{"compound": "rhombohedral SnSi4CGe4", "space_group": "R3m", "method": "PET-OMat-S (machine-learned potential)", "Voigt–Reuss–Hill shear modulus [GPa]": 36.05, "E_VRH [GPa]": 92.42, "elastic constant C11 [GPa]": 109.2, "elastic constant C12 [GPa]": 48.05, "elastic constant C13 [GPa]": 43.29, "elastic constant C33 [GPa]": 153.5}